Ru(0001) slab with an ordered (2×2) overlayer of O adatoms in threefold hcp positions (¼ monolayer), surface Ru atom (bonded to H and 9 Ru, and to Si of the adsorbate; 1.1 Å below the adsorbate-free surface's top heavy atom) beside reacted SiH2I2 (split into HISi (on O and Ru), H (on Ru) and I (on Ru)), coverage 0.99 × 10¹⁴ cm⁻² | RPBE ΔSCF on r²SCAN+rVV10 geometries (remark: its lab check passed, but had no case like this; other products may be lower) | core-level Ru 3d5/2 binding energy (from the Fermi level, calibrated to one measured line): 279.73 eV | core-level Ru 3d5/2 binding-energy shift (relative to the substrate's own line): -0.27 eV